{"compound": "CoMnN2", "space_group": "I-42d, #122", "method": "r2SCAN meta-GGA", "maximum atomic magnetic moment μ_max [μ_B]": 2.22, "μ_0M_s [T]": 0.00, "absolute DOS spin polarization at E_F [%]": 97}
{"compound": "Hf6CrMn3Ga2N2", "space_group": "Ima2, #46", "method": "r2SCAN meta-GGA", "maximum atomic magnetic moment μ_max [μ_B]": 3.45, "μ_0M_s [T]": 0.00, "absolute DOS spin polarization at E_F [%]": 0.00}